First-principles data

| formula | symmetry | functional | result |
|---|---|---|---|
| Y$_2$Cu$_2$Ge$_3$ | #63 | r2SCAN | per-atom electron population of the occupied Ge(4p) states 3.1; barycentre of the filled part of the Ge 4p band referenced to the Fermi energy -3.57 eV |
| CsRbPb2Bi2 | Imm2 | r2SCAN+rVV10 | per-atom electron population of the occupied Pb(6p) states 2.5; occupied Pb 6p band centre relative to the VBM -1.75 eV; per-atom electron population of the occupied Bi(6s) states 1.8; occupied Bi 6s band centre relative to the VBM -10.50 eV; per-atom electron population of the occupied Bi(6p) states 3.4; occupied Bi 6p band centre relative to the VBM -1.97 eV |
| OsTh2I2 | #166 | r2SCAN+rVV10 | per-atom electron population of the occupied I(5p) states 5.2; barycentre of the filled part of the I 5p band referenced to the Fermi energy -3.57 eV |
| BaPt$_2$Ge | #59 | r2SCAN | per-atom electron population of the occupied Ge(4p) states 3.1; barycentre of the filled part of the Ge 4p band referenced to the Fermi energy -3.93 eV |
| Ag4SnP10 | R3m | r2SCAN | per-atom electron population of the occupied Ag(4d) states 9.8; barycentre of the filled part of the Ag 4d band referenced to the Fermi energy -4.82 eV; per-atom electron population of the occupied Sn(5s) states 1.6; barycentre of the filled part of the Sn 5s band referenced to the Fermi energy -7.61 eV; per-atom electron population of the occupied Sn(5p) states 2.3; barycentre of the filled part of the Sn 5p band referenced to the Fermi energy -3.90 eV |
| MgPd$_8$As$_2$ | #8 | r2SCAN | per-atom electron population of the occupied Pd(4d) states 9.3; barycentre of the filled part of the Pd 4d band referenced to the Fermi energy -2.82 eV; per-atom electron population of the occupied As(4s) states 1.6; barycentre of the filled part of the As 4s band referenced to the Fermi energy -12.03 eV; per-atom electron population of the occupied As(4p) states 3.4; barycentre of the filled part of the As 4p band referenced to the Fermi energy -4.92 eV |
| TaTe$_3$ | #63 | r2SCAN+rVV10 | per-atom electron population of the occupied Ta(5d) states 4.1; barycentre of the filled part of the Ta 5d band referenced to the Fermi energy -2.70 eV; per-atom electron population of the occupied Te(5s) states 1.8; barycentre of the filled part of the Te 5s band referenced to the Fermi energy -11.30 eV; per-atom electron population of the occupied Te(5p) states 4.1; barycentre of the filled part of the Te 5p band referenced to the Fermi energy -3.04 eV |
| CeY3Ru3 | R3m | r2SCAN | per-atom electron population of the occupied Ce(5d) states 2.7; barycentre of the filled part of the Ce 5d band referenced to the Fermi energy -2.50 eV; per-atom electron population of the occupied Ce(4f) states 1.1; barycentre of the filled part of the Ce 4f band referenced to the Fermi energy -1.50 eV; per-atom electron population of the occupied Y(4d) states 1.9; barycentre of the filled part of the Y 4d band referenced to the Fermi energy -2.02 eV |
| Y4SnGeTe2 | I-4m2 | r2SCAN+rVV10 | per-atom electron population of the occupied Ge(4s) states 1.4; barycentre of the filled part of the Ge 4s band referenced to the Fermi energy -7.76 eV; per-atom electron population of the occupied Ge(4p) states 3.3; barycentre of the filled part of the Ge 4p band referenced to the Fermi energy -1.32 eV; per-atom electron population of the occupied Te(5s) states 1.6; barycentre of the filled part of the Te 5s band referenced to the Fermi energy -12.07 eV |
| Pr$_5$CuBi$_3$ | #193 | r2SCAN+rVV10 | per-atom electron population of the occupied Bi(6p) states 3.6; barycentre of the filled part of the Bi 6p band referenced to the Fermi energy -2.49 eV |
| CuAu | #51 | r2SCAN | per-atom electron population of the occupied Cu(3d) states 9.8; barycentre of the filled part of the Cu 3d band referenced to the Fermi energy -2.53 eV; per-atom electron population of the occupied Au(5d) states 9.8; barycentre of the filled part of the Au 5d band referenced to the Fermi energy -4.86 eV |
| YIr2Al4 | Pnma | r2SCAN | per-atom electron population of the occupied Y(4d) states 2.2; barycentre of the filled part of the Y 4d band referenced to the Fermi energy -2.62 eV; per-atom electron population of the occupied Ir(5d) states 8.2; barycentre of the filled part of the Ir 5d band referenced to the Fermi energy -2.95 eV; per-atom electron population of the occupied Al(3p) states 2.0; barycentre of the filled part of the Al 3p band referenced to the Fermi energy -3.51 eV |